Simulation summary

Calculations on Mg2CoPtCu4 (space group I4/mmm) with LDA (remark: not the ground state; doubtful: it includes the strain energy of another functional's geometry) yield a formation enthalpy of -0.09 eV per atom.

With GGA-PBEsol, we obtain for LuAuO2 (space group P63/mmc) a formation enthalpy of -2.22 eV per atom.